GFN1-xTB (tight binding) predicts that B8N7P [Pm] (+0.8% uniaxial deformation along [010]) has an atomic volume of 7 Å³ per atom. EAM (force field) gives WFe [Cmmm] an atomic volume of 14 Å³ per atom. GGA-PBEsol gives CuPt-type In0.5Ga0.5As an atomic volume of 25 Å³ per atom. GGA-PBEsol predicts that LiFeS2O8 [C2/m] has an atomic volume of 12 Å³ per atom.